DFT results

Q: What does DSH give for orthorhombic Al2Ga2SbAs3 (Pmm2, no. 25)?
A: The computed bandgap is 1.3 eV.

Q: What does r2SCAN give for Ba2CN2O (R-3m)?
A: The ΔHf is -1.6 eV atom⁻¹.